{"compound": "Sn6Co4VMn", "space_group": "Immm", "method": "PBEsol+DMFT", "largest long-lived d-shell local moment in the paramagnetic state [μ_B]": 3.215, "maximum instantaneous local moment of a d shell [μ_B]": 3.414}
{"compound": "Tl2MoNaF6", "space_group": "Fm-3m", "system": "Tl-site Pb (Pb(Tl)), on 1 of 6 sublattice sites", "method": "PBEsol+DMFT", "largest long-lived d-shell local moment in the paramagnetic state [μ_B]": 2.859, "maximum instantaneous local moment of a d shell [μ_B]": 2.954}